DFT results

- Fe6CuNi in P4/mmm: MACE-MPA-0 (machine-learned potential) elastic constant C44 120.9 GPa
- ordered InSe<sub>0.25</sub>S<sub>0.75</sub> in P-3m1, biaxially strained by +2% in the (0001) plane: HSE06@PBE theoretical band gap 1.04 eV
- Mo<sub>2</sub>Ru<sub>3</sub>Co in Cm: GGA-PBE density of states within about 0.2 eV of the Fermi level 1.049 states/eV per atom
- wurtzite MgO in P6<sub>3</sub>mc, biaxially strained by +3% in the (11-20) plane: GGA-PBEsol lattice constant a 3.354 Å, lattice constant c 5.166 Å, density 2.740 g/cm³, mean distance to the nearest neighbour 1.990 Å, shortest distance from Mg to its first shell of neighbours 1.990 Å, longest distance from Mg to its first shell of neighbours 2.009 Å; vs lab value: unstrained MgO (periclase, Fm-3m): density 3.58 g/cm³ (298 K)